Simulation summary

Compound; Space group; Functional; Result; measured
Sc6IrP2; P-62m; r2SCAN meta-GGA; "shear modulus 45.4 GPa; Young's modulus 118 GPa; transverse contraction ratio 0.30; density ρ 4.99 g/cm3; incompressibility K 97.2 GPa; universal elastic anisotropy (AU) 0.49"; -
EuPt2InSi; P4/nmm; r2SCAN meta-GGA; "N_5d(EF) of Eu in states/(eV·Eu atom) 0.57; N_4f(EF) of Eu in states/(eV·Eu atom) 1.07; N_5d(EF) of Pt in states/(eV·Pt atom) 0.32; N_5s(EF) of In in states/(eV·In atom) 0.065; N_5p(EF) of In in states/(eV·In atom) 0.57; N_3p(EF) of Si in states/(eV·Si atom) 0.43"; -
ThFe2Si2; I4/mmm; r2SCAN meta-GGA; "volume-normalised absorption cross-section of a small spherical particle in water over 400–700 nm 15 μm²/μm³; volume-normalised absorption cross-section of a small spherical particle in water over 700–1350 nm 5.2 μm²/μm³"; -
FeCo3; I4/mmm; r2SCAN meta-GGA; "average Bader charge of Fe 0.28 e; average Bader charge of Co -0.09 e"; -
LaPtGe; P-6m2; r2SCAN meta-GGA; "CIELAB lightness L* 71; color coordinate a* 12; CIELAB b* 12; chroma C* 17"; -
Ti5ZnGa3; P63/mcm; r2SCAN meta-GGA; ρλ along the worst axis 48.0 ×10⁻¹⁶ Ω m²; -
La3SnGe; Fmmm; r2SCAN meta-GGA; N(EF) 0.24 per eV per atom; -
K4U3TiO12; I4/mmm; r²SCAN+U; "average atomic basin volume of potassium from Bader analysis 17.5 Å3; average atomic basin volume of uranium from Bader analysis 14.7 Å3; average atomic basin volume of titanium from Bader analysis 7.5 Å3; average atomic basin volume of oxygen from Bader analysis 14.6 Å3"; -
CaAc2Si2; P4/mbm; r2SCAN meta-GGA; "6d orbital population per Ac atom (occupied states) 2.3; Ac 6d-band center vs. EF (occupied states) -1.88 eV; 5f orbital population per Ac atom (occupied states) 0.3; Ac 5f-band center vs. EF (occupied states) -2.23 eV; 3p orbital population per Si atom (occupied states) 3.1; Si 3p-band center vs. EF (occupied states) -2.01 eV"; -
C6H6ClN5; P21; r²SCAN+rVV10; "bulk modulus divided by modulus of rigidity 3.05; longitudinal wave velocity 4.06 km s⁻¹; shear sound velocity 1.94 km s⁻¹; Debye sound velocity vD 2.18 km s⁻¹; Debye characteristic temperature 296 K; minimum lattice thermal conductivity 0.92 W m-1 K-1"; -
Hf3NiIr2ZnGa2; Amm2; r2SCAN meta-GGA; "ε′(633 nm) 6.0; imaginary relative permittivity (2nk) at 633 nm 22"; -
YbBiGeO5; Pbca; r2SCAN meta-GGA; enthalpy of formation -2.3 eV per atom; -
plumbous oxide (PbO); I4/m; r²SCAN+rVV10 shifted to the HSE06 gap; "zero-frequency electronic refractive index 2.33; optical permittivity ε_opt 5.45; 589 nm refractive index 2.54; optical anisotropy Δn in the long-wavelength limit 0.018; birefringence Δn at 589 nm 0.069; direct absorption edge (α = 1 μm⁻¹) 2.49 eV"; "PbO (litharge, P4/nmm): refractive index 2.665; PbO (phase not stated): size of the birefringence 0.13"
Hf5Al11; P4mm; r2SCAN meta-GGA; "Hf–Al nearest-neighbor distance 2.84 Å; nearest-neighbour Al–Al distance 2.86 Å"; -
CaCuF4; Pnc2; r2SCAN meta-GGA; μ_Cu 0.77 μ_B; -
Bi4MgO8; P1; r2SCAN meta-GGA; "elastic constant C45 -3.2 GPa; elastic constant C46 -1.1 GPa; elastic constant C56 -18.4 GPa"; -
TlBeMnS3; Cmcm; r2SCAN meta-GGA; "average Bader charge of Tl 0.69 e; average Bader charge of Be 1.67 e; average Bader charge of Mn 1.35 e; average Bader charge of S -1.24 e"; -
Ca2MnRh4Ge3; P-4m2; r2SCAN meta-GGA; "shear modulus 42.7 GPa; Young's modulus 115 GPa; transverse contraction ratio 0.35; density ρ 7.14 g/cm3; incompressibility K 124 GPa; universal elastic anisotropy (AU) 0.19"; -
Zn2CoF6; R3; r²SCAN+U; magnetization M 0.0 μB per atom; -
Sc2HfRh3Si3; Amm2; r2SCAN meta-GGA; "density of states at the Fermi energy including spin-orbit interaction 0.48 per eV per atom; atomization energy per atom with SOC 5.99 eV per atom"; -
CaMgBi3; Pbcm; r²SCAN+rVV10; "unsigned quadrupole coupling constant (QCC) of Mg 4.88 MHz; position of the highest-frequency peak in the magnesium NQR spectrum 1.45 MHz"; -
γ-disodium molybdate; -; r2SCAN meta-GGA; "EFG tensor eigenvalue Vzz for Na -1.79 ×10²¹ V/m²; η of the EFG at Na 0.50; unsigned quadrupole coupling constant (QCC) of Na 4.49 MHz; position of the highest-frequency peak in the sodium NQR spectrum 2.34 MHz; EFG tensor eigenvalue Vzz for Mo -5.49 ×10²¹ V/m²; η of the EFG at Mo 0.65"; -
Ni17O4(AsO6)2(AsO4)4; P2/m; r²SCAN+U; "electron DOS effective mass 0.41 m₀; conduction band effective density of states Nc at 300 K 6.5e+18 per cm³; gap to the next-higher conduction band in the same spin channel 0.16 eV; effective mass (holes) 11 m₀; hole density-of-states effective mass 6.1 m₀; effective DOS Nv (T = 300 K) 3.7e+20 per cm³"; -
Rb2MnSc2Se6; C2/m; r²SCAN+rVV10 shifted to the HSE06 gap; "calculated absorption onset energy minus bandgap 0.22 eV; direct absorption edge (α = 10 μm⁻¹) 1.79 eV; direct-transition absorption coefficient α(589 nm) 19 per μm; limiting efficiency of a 0.5-micrometre-thick solar cell based on the direct absorption spectrum 15.1 %"; -